According to AMSET without the carriers' screening of phonons (r²SCAN's bands fitted to HSE06's, with spin-orbit coupling), ScGaO3 (Pnma, no. 62) has a POP share of the total electron scattering rate at 900 K (pure crystal) of 99 %, a best-to-worst-axis S²σ ratio at 900 K from AMSET, at the electron concentration that maximizes the best-axis S²σ of 1.5, an AMSET power factor at 900 K and optimal electron doping along the most favourable axis of 1.7 μW/(cm K²), an electrical conductivity at an electron concentration of 10¹⁹ cm⁻³ and 900 K (AMSET) of 9 S/cm and a μe (n = 10¹⁹ cm⁻³, 900 K, AMSET) of 6 cm²/Vs.

According to AMSET without the carriers' screening of phonons (r²SCAN's bands fitted to HSE06's, with spin-orbit coupling), In6WO12 (R-3, no. 148) has a POP share of the total electron scattering rate at 900 K (pure crystal) of 99 %, a best-to-worst-axis S²σ ratio at 900 K from AMSET, at the electron concentration that maximizes the best-axis S²σ of 1.3, an AMSET power factor at 900 K and optimal electron doping along the most favourable axis of 2.1 μW/(cm K²), an electrical conductivity at an electron concentration of 10¹⁹ cm⁻³ and 900 K (AMSET) of 21 S/cm and a μe (n = 10¹⁹ cm⁻³, 900 K, AMSET) of 13 cm²/Vs.